Computed values

## CaNbO₄ [P1̄]
DFT (r2SCAN) results
average volume per atom: 14 Å³ per atom